DFT results

Task: estimate the DFT-HSE06 result for AlNi in R-3m, rhombohedral.
Answer: density of states N(E) averaged over approximately EF ± 0.2 eV 0.254 states/eV per atom and mean Fermi speed 9.680 10⁵ m/s

Q: What does PBE0 give for ordered NaAgBr1.5I0.5 in P4/mmm, tetragonal (remark: doubtful: the cell and its end members may not have kept one structure)?
A: The energy relative to the composition-weighted average of Na4Br3I and Ag4Br3I in their Pm-3m forms is 14.70 meV per atom.

Q: What does DFT-HSE06 give for Nb4W in R-3m, rhombohedral?
A: The mean atomic volume is 17.3 Å^3/atom.

Q: What does BEEF-vdW give for L12 PtAu3 (remark: without LO-TO splitting)?
A: The highest optical phonon frequency at Γ is 141 cm-1.

Q: What does DFT-r2SCAN give for CuNiO2 in C2/m, monoclinic (+1% biaxial strain in the (001) plane, other dimensions held) (remark: doubtful)?
A: The net magnetic moment μ is 0.25 μB/atom.

Q: What does HSE03 give for AlB4N5 in R3m, rhombohedral?
A: The computed band gap is 3.98 eV.

Q: What does DFT-PBEsol give for ZrWSSe3 in P3m1, trigonal?
A: The computed band gap is 0.00 eV.

Q: What does r²SCAN+SOC give for Mg2ZrPt3 in P4/mmm, tetragonal?
A: The computed band gap is 0.00 eV.

Task: estimate the WC result for HfZrBi in I4/mmm, tetragonal.
Answer: mean atomic volume 23.3 Å^3/atom

Q: What does SevenNet-l3i5 (machine-learned potential) give for ZrSe in Cmcm, orthorhombic?
A: The mean atomic volume is 20.1 Å^3/atom.

Task: estimate the MACE-MPA-0 (machine-learned potential) result for ordered Mg0.25Hg0.75O in I4/mmm, tetragonal.
Answer: bulk modulus B0 103 GPa

Q: What does DFT-r2SCAN give for ordered KI1.5Br0.5 in C2/m, monoclinic?
A: The formation enthalpy is -1.25 eV per atom.

Task: estimate the DFT-PBEsol result for Ti2Sn in I4/mmm, tetragonal (+3.6% shear strain between [001] and [100]) (remark: without LO-TO splitting).
Answer: highest optical phonon frequency at Γ 271 cm-1

Q: What does OFR2 give for SrCuSn3 in I4mm, tetragonal (on the lattice of SrCuGe3)?
A: The computed band gap is 0.00 eV.

Task: estimate the DFT-r2SCAN result for Ba2Rh in P6_3mc, hexagonal.
Answer: phonon contribution to the basal-plane electrical resistivity at 300 K 80.62 micro-ohm cm, ρph(300 K) along c 50.40 micro-ohm cm, λep 0.363 and electron mean free path λ (300 K) 5.079 nm

Q: What does HISS give for CaYIr4 in F-43m, cubic?
A: The computed band gap is 0.00 eV.